Calculated properties

amorphous Si3N4, surface groups: 4.3 NH2/nm² + 4.3 NH/nm², reaction N-H* + Ru(EtCp)(dmpd) → N-Ru(EtCp)* + Hdmpd (Ru(EtCp)(dmpd) = (2,4-dimethylpentadienyl)(ethylcyclopentadienyl)ruthenium) at a full inhibitor layer of acetic acid (bound by AcOH + NH2* → C2H3O2* + NH3; 4.3 per nm²), in-plane cell area 1.16 nm², pressure of the gas 10 Pa; transition-state theory on optB88-vdW//r2SCAN+rVV10 (remark: not checked against measurements; from a constrained structure, not a true saddle; its edge-sharing tetrahedra may be unusually reactive; one patch of a glass that a learned potential made; the slab has a lower form; with estimated vibrations); log₁₀ of the net reaction rate per surface site (s⁻¹) at 150 °C, side reactions ignored -22.2; log₁₀ of the net reaction rate per surface site (s⁻¹) at 250 °C, side reactions ignored -18.1; log₁₀ of the net reaction rate per surface site (s⁻¹) at 350 °C, side reactions ignored -15.3